Simulation summary

At the GGA-PBEsol level, a (110)-oriented surface of EuHg (Pm3̄m) (5.4 Å thick layer) shows a mean nearest-neighbour distance of 3.160 Å, a slab thickness between the outermost nuclei of 2.765 Å and a smallest interatomic separation of 3.160 Å.
According to HSE06 hybrid DFT, a (101̄0)-oriented surface of Rb₂NaIrBr₆ (P3̄m1) (19.1 Å thick layer) has a mean nearest-neighbour distance of 2.744 Å, a slab thickness between the outermost nuclei of 17.16 Å and a smallest interatomic separation of 2.503 Å.